According to PBE0-D3(BJ), the gas-phase reaction SiMe3(CH2tBu) → SiMe3 + CH2tBu has an enthalpy of bond dissociation at 298 K of 350.5 kJ/mol and a ΔS_rxn at 298 K and 1 bar of 200 J/(mol K).
At the ωB97M-V//PBE0-D3(BJ) level, the gas-phase reaction InCl2(iPr-amd) → InCl2 + iPr-amd (iPr-amd: N,N'-diisopropylacetamidinato) (remark: not checked against measurements) shows an enthalpy of bond dissociation at 298 K of 357.0 kJ/mol, a ΔGr at 298 K and 1 bar of 298 kJ/mol, a ΔGr at 500 K and 1 bar of 255 kJ/mol and a ΔGr at 700 K and 1 bar of 211 kJ/mol.
According to ωB97M(2)//PBE0-D3(BJ), the gas-phase reaction BiH2(OSiMe3) → BiH2 + OSiMe3 (remark: not checked against measurements) has an enthalpy of bond dissociation at 298 K of 302.2 kJ/mol.
At the r²SCAN-D4//PBE0-D3(BJ) level, the gas-phase reaction TiBr(OMe)3 → TiBr(OMe)2 + OMe (remark: not checked against measurements) shows an enthalpy of bond dissociation at 298 K of 395.9 kJ/mol.
According to CCSD(T)//PBE0-D3(BJ), the gas-phase reaction Mo(CF3)F5 → MoF5 + CF3 has an enthalpy of bond dissociation at 298 K of 89.3 kJ/mol.
According to r²SCAN-D4//PBE0-D3(BJ), the gas-phase reaction Ti(nPr)4 → Ti(nPr)3 + nPr has an enthalpy of bond dissociation at 298 K of 249.1 kJ/mol.
At the ωB97M(2)//PBE0-D3(BJ) level, the gas-phase reaction GaH2(NEt2) → GaH(NEt2) + H (remark: not checked against measurements) shows an enthalpy of bond dissociation at 298 K of 344.2 kJ/mol.
According to ωB97M(2)//PBE0-D3(BJ), the gas-phase reaction SeH(NMe2) → SeH + NMe2 (remark: not checked against measurements) has an enthalpy of bond dissociation at 298 K of 210.8 kJ/mol.
According to ωB97M(2)//PBE0-D3(BJ), the gas-phase reaction SiH3(NH2) → SiH2(NH2) + H has an enthalpy of bond dissociation at 298 K of 381.4 kJ/mol.
At the ωB97M(2)//PBE0-D3(BJ) level, the gas-phase reaction OsCp2 → OsCp + Cp (remark: not checked against measurements) shows an enthalpy of bond dissociation at 298 K of 678.5 kJ/mol.
At the ωB97M(2)//PBE0-D3(BJ) level, the gas-phase reaction CoCp(vtms)(CO) → CoCp(CO) + SiMe3(vinyl) (vtms: vinyltrimethylsilane) (remark: this method missed its lab check; far from the other functionals) shows an enthalpy of bond dissociation at 298 K of 265.3 kJ/mol.
According to PBE0-D3(BJ), the gas-phase reaction HfEt(NMe2)3 → HfEt(NMe2)2 + NMe2 (remark: not checked against measurements) has an enthalpy of bond dissociation at 298 K of 386.4 kJ/mol and a ΔS_rxn at 298 K and 1 bar of 194 J/(mol K).
At the ωB97M(2)//PBE0-D3(BJ) level, the gas-phase reaction GeCl3(hfac) → GeCl3 + hfac (hfac: hexafluoroacetylacetonato) (remark: not checked against measurements) shows an enthalpy of bond dissociation at 298 K of 300.1 kJ/mol.
According to CCSD(T)//PBE0-D3(BJ), the gas-phase reaction Zn(NHMe)2 → Zn(NHMe) + NHMe (remark: not checked against measurements) has an enthalpy of bond dissociation at 298 K of 333.2 kJ/mol.
According to ωB97M-V//PBE0-D3(BJ), the gas-phase reaction SeMe(CF3) → SeMe + CF3 has an enthalpy of bond dissociation at 298 K of 271.4 kJ/mol, a ΔGr at 298 K and 1 bar of 222 kJ/mol, a ΔGr at 500 K and 1 bar of 188 kJ/mol and a ΔGr at 700 K and 1 bar of 154 kJ/mol.
At the r²SCAN-D4//PBE0-D3(BJ) level, the gas-phase reaction AlHI2 → AlI2 + H (remark: not checked against measurements) shows an enthalpy of bond dissociation at 298 K of 316.7 kJ/mol.
At the CCSD(T)//PBE0-D3(BJ) level, the gas-phase reaction V(O)Et3 → V(O)Et2 + Et shows an enthalpy of bond dissociation at 298 K of 204.5 kJ/mol.
According to r²SCAN-D4//PBE0-D3(BJ), the gas-phase reaction FeCl3 → FeCl2 + Cl has an enthalpy of bond dissociation at 298 K of 285.4 kJ/mol.
At the ωB97M(2)//PBE0-D3(BJ) level, the gas-phase reaction La(NMe2)3 → La(NMe2)2 + NMe2 (remark: not checked against measurements) shows an enthalpy of bond dissociation at 298 K of 326.5 kJ/mol.
At the ωB97M-V//PBE0-D3(BJ) level, the gas-phase reaction GeH3(NiPr2) → GeH3 + NiPr2 (remark: not checked against measurements) shows an enthalpy of bond dissociation at 298 K of 284.0 kJ/mol, a ΔGr at 298 K and 1 bar of 232 kJ/mol, a ΔGr at 500 K and 1 bar of 196 kJ/mol and a ΔGr at 700 K and 1 bar of 161 kJ/mol.
At the r²SCAN-D4//PBE0-D3(BJ) level, the gas-phase reaction MoOBr4 → MoOBr3 + Br shows an enthalpy of bond dissociation at 298 K of 159.5 kJ/mol.
At the r²SCAN-D4//PBE0-D3(BJ) level, the gas-phase reaction InMe2(NHtBu) → InMe2 + NHtBu (remark: not checked against measurements) shows an enthalpy of bond dissociation at 298 K of 270.1 kJ/mol.
At the CCSD(T)//PBE0-D3(BJ) level, the gas-phase reaction SnH2F2 → SnH2F + F shows an enthalpy of bond dissociation at 298 K of 494.0 kJ/mol.
At the ωB97M-V//PBE0-D3(BJ) level, the gas-phase reaction Ru(C2Me2)(CO)4 → Ru(CO)4 + butyne (C2Me2: 2-butyne, butyne: 2-butyne) (remark: this method missed its lab check) shows an enthalpy of bond dissociation at 298 K of 109.6 kJ/mol, a ΔGr at 298 K and 1 bar of 57 kJ/mol, a ΔGr at 500 K and 1 bar of 21 kJ/mol and a ΔGr at 700 K and 1 bar of -15 kJ/mol.